1. (010) Sr₂PdNiAs₄ surface (Amm2), 11.1 Å film: DFT (r2SCAN) density of electronic states g(E) within roughly 0.2 eV on either side of the Fermi level 0.519 states/eV per atom
2. (001) Sc₃Te₄ surface (C2/m), 18.8 Å film: r²SCAN+D3(BJ)-ATM density of electronic states g(E) within roughly 0.2 eV on either side of the Fermi level 0.507 states/eV per atom